We ran HSE06 on Al10 Ge2 O19 (P1) and found that its calculated E_g is 4.34 eV.
We ran r²SCAN on GaAl7V24O72 (P-1) and found that its calculated E_g is 2.74 eV.
When La1 O4 Y1 (Cm) (start: r²SCAN) is calculated with GW (G₀W₀@r²SCAN), the calculated E_g is 6.07 eV.
When Na2GeO3 (sodium germanate) (Cmc2_1) is calculated with HSE06, the calculated E_g is 4.92 eV.
We ran HSE06 on Tl2Hf(BO3)2 (R-3m) and found that its calculated E_g is 4.79 eV.
We ran G0W0 with spin-orbit coupling on Mo1 Nb2 O8 (P1) and found that its calculated E_g is 3.62 eV.
We ran HSE06 on Ca2 K2 O7 Si2 (P-31m) and found that its calculated E_g is 6.61 eV.
When Na2SiP2 (Ibam) is calculated with DD-RSH-CAM, the calculated E_g is 1.95 eV.
When Zr35Ti36RhAl36 (R-3m) is calculated with r²SCAN, the calculated E_g is 0.00 eV.
We ran r²SCAN on Pu5Ru2Pt (I4/mcm) and found that its calculated E_g is 0.00 eV.
We ran HSE06 on ordered BeGe0.5Si0.5P2 (I-4) and found that its calculated E_g is 1.57 eV.
We ran HSE06 on Ga1 H5 Mg1 (Pnma) and found that its calculated E_g is 4.85 eV.
We ran HSE06 on Rb2 Sb2 Si1 (Ibam) and found that its calculated E_g is 1.16 eV.
We ran r²SCAN+rVV10 on Rb1 Ru2 S2 (I4/mmm) and found that its calculated E_g is 0.00 eV.
We ran HSE06 on Ga4 Sb2 Sn1 Te1 (I-4) and found that its calculated E_g is 0.58 eV.
We ran HSE06 on ordered Cu2Te0.5Se2.5 (Pmmn) and found that its calculated E_g is 0.00 eV.
When Cu1 Rb2 Se4 Ta1 (Fddd) is calculated with DD-r²SCANH with spin-orbit coupling, the calculated E_g is 3.64 eV.
We ran G0W0 with spin-orbit coupling on Be1 Te4 Zn3 (P-43m) and found that its calculated E_g is 2.88 eV.
When Al15 As8 Au1 Bi8 (C2) is calculated with r²SCAN+rVV10, the calculated E_g is 0.00 eV.
We ran r²SCAN on Ba2Y2O5 (C2/m) and found that its calculated E_g is 3.34 eV.
When Cl1 O4 Sr2 V1 (Pbcm) is calculated with r²SCAN, the calculated E_g is 4.17 eV.
When Ca2SiB2O7 (P-421m) (start: r²SCAN) is calculated with GW (G₀W₀@r²SCAN), the calculated E_g is 9.08 eV.
When O7 Sn2 Sr3 (Cmcm) is calculated with HSE06, the calculated E_g is 4.09 eV.
We ran HSE06 on As1 O2 Tl1 (Pbcm) and found that its calculated E_g is 3.22 eV.